First-principles data

ordered ScAl₀.₅Ga₀.₅ in Amm2 / PET-OMat-S (machine-learned potential) (remark: doubtful: the cell and its end members may not have kept one structure) / mixing enthalpy with respect to Cmcm ScGa and Cmcm ScAl: 12.11 meV per atom